Simulation summary

| Crystal | System | Method | Remark | ΔE_vac relative to the adsorbate-free surface [eV] |
|---|---|---|---|---|
| (101) face of alpha-cristobalite SiO2 carrying 4.9 hydroxyls per square nanometre as single silanols | adsorbed product of the step O-Sn(NMe2)3* → O-SnH(NMe2)2* + MeN=CH2 (earlier: Sn(NMe2)4 binds at O-H and loses NMe2 as HNMe2), coverage 0.61 per nm² | r2SCAN on r2SCAN+rVV10 geometries | the product may have lower forms | -1.02 |